Compound  Symmetry  Case  Theory  Remark  B<sub>0</sub> [GPa]
PdTeSe  P-3m1  -  r2SCAN+D3(BJ)  -  68
Ru2CuAl3  P4/mmm  -  DFT (r2SCAN)  -  185
Fe4CoPd2Ni  I4/mmm  -  DFT (LDA)  -  212
NaLiGe2Cl6  R3  -  DFT (r2SCAN)  -  9
Al<sub>4</sub>NP<sub>2</sub>As  Pm  constrained to the Ga<sub>4</sub>NP<sub>2</sub>As lattice  GFN1-xTB (tight binding)  -  52
InMgTiCl6  P312  -  SevenNet-l3i5 (machine-learned potential)  -  17
U<sub>2</sub>Ru<sub>2</sub>Ga  P4/mbm  -  PET-OMat-S (machine-learned potential)  -  150
Ti<sub>6</sub>SnBi<sub>2</sub>  P-62m  constrained to the Zr<sub>6</sub>SnBi<sub>2</sub> lattice  DFT-PBEsol  -  39
Co<sub>3</sub>In<sub>2</sub>B<sub>2</sub>  Cmmm  -  DFT (r2SCAN)  doubtful  143
Ge<sub>2</sub>Te<sub>5</sub>  C2/m  -  PET-MAD-S 1.6 (machine-learned potential)  -  17
SrNiPdGe  P-6m2  -  SevenNet-0 (machine-learned potential)  -  64
NbRu5NiAl5  I-4m2  -  hybrid DFT (HSE06)  -  224
V<sub>7</sub>Ir  Im-3m  -  PET-OMAD-S (machine-learned potential)  -  204
SrMn<sub>3</sub>O<sub>4</sub>  P4/mmm  -  MACE-MPA-0 (machine-learned potential)  -  75
Mg<sub>4</sub>SnSe<sub>5</sub>  R-3m  -  MACE-MPA-0 (machine-learned potential)  -  58
GeSn2S4Se2  C2/m  -  PET-MAD-S 1.6+D3(BJ) (machine-learned potential)  -  38
InAlAsSb  P4/mmm  -  PET-MAD-S 1.6 (machine-learned potential)  -  63
CdPbPSb  I212121  -  PET-OMat-S (machine-learned potential)  -  38
AgRu<sub>7</sub>  Fm-3m  -  N12  -  289
WFeCo<sub>6</sub>  P4/mmm  -  MACE-MPA-0 (machine-learned potential)  not the ground state  193
RbIrF<sub>6</sub>  R-3m  -  SevenNet-0 (machine-learned potential)  -  15
TaMn2Ga  Fm-3m  -  MACE-MPA-0 (machine-learned potential)  -  199
Pt<sub>10</sub>AlGaAs<sub>2</sub>  I4/mmm  -  DFT-PBEsol  -  226
CoNi2Pd  P4/mmm  -  MACE-MPA-0 (machine-learned potential)  -  199